Computed values

[LDA+SOC] rhombohedral intermetallic Co3Ni (R-3m), biaxial ε_∥ = -1.5%, (0001) plane: D(E) averaged from about 0.2 eV below to about 0.2 eV above E_F = 1.156 states/eV per atom, maximum spin magnetic moment on a single atom = 1.509 μ_B, maximum magnitude of the site-projected orbital moment = 0.060 μ_B
[r2SCAN+rVV10] trigonal Ti2TaSiC4 (P3m1), biaxial ε_∥ = -4.5%, (10-10) plane: D(E) averaged from about 0.2 eV below to about 0.2 eV above E_F = 0.242 states/eV per atom, energy relative to the unstrained structure = 54.08 meV atom⁻¹, mean in-plane normal stress in the tension-positive convention = -15.29 GPa
[vdW-DF-cx] hexagonal copper zinc arsenide CuZnAs (P6_3mc), biaxial ε_∥ = -4.5%, (11-20) plane: D(E) averaged from about 0.2 eV below to about 0.2 eV above E_F = 0.093 states/eV per atom
[DFT (PBEsol)] rhombohedral lanthanum aluminum ruthenium oxide LaAlRu2O6 (R3): D(E) averaged from about 0.2 eV below to about 0.2 eV above E_F = 0.438 states/eV per atom
[HSEsol] monoclinic intermetallic Ti2WAl2 (C2/m), biaxial ε_∥ = +1.2%, (001) plane: D(E) averaged from about 0.2 eV below to about 0.2 eV above E_F = 0.459 states/eV per atom, energy relative to the unstrained structure = 3.995 meV atom⁻¹, mean in-plane normal stress in the tension-positive convention = 3.246 GPa
[r2SCAN meta-GGA] trigonal Ga3BN2P2 (P3m1), with the lattice vectors of Al3BN2P2: D(E) averaged from about 0.2 eV below to about 0.2 eV above E_F = 0.044 states/eV per atom
[BEEF-vdW] YNi3Si2 (P6/mmm): D(E) averaged from about 0.2 eV below to about 0.2 eV above E_F = 0.750 states/eV per atom
[PBEsol+SOC] tetragonal intermetallic Fe4CoPd2Ni (P4/mmm): D(E) averaged from about 0.2 eV below to about 0.2 eV above E_F = 0.819 states/eV per atom, maximum spin magnetic moment on a single atom = 2.687 μ_B, maximum magnitude of the site-projected orbital moment = 0.058 μ_B
[PBEsol+SOC] cubic HfPo (Fm-3m): D(E) averaged from about 0.2 eV below to about 0.2 eV above E_F = 1.056 states/eV per atom, energy relative to the NiAs-type phase = 468.9 meV atom⁻¹
[r2SCAN+rVV10] rhombohedral magnesium manganese carbide MgMn2C (R3m): D(E) averaged from about 0.2 eV below to about 0.2 eV above E_F = 0.357 states/eV per atom, Fermi-surface average of v_F = 3.273 10⁵ m/s, spin polarization near the Fermi level = -46.11 %, maximum spin magnetic moment on a single atom = 2.592 μ_B
[DFT (PBEsol)] orthorhombic Ti4Zr2GeAs2 (Amm2): D(E) averaged from about 0.2 eV below to about 0.2 eV above E_F = 0.576 states/eV per atom
[rev-vdW-DF2] monoclinic Mn2Sr2CP2 (C2/m): D(E) averaged from about 0.2 eV below to about 0.2 eV above E_F = 0.652 states/eV per atom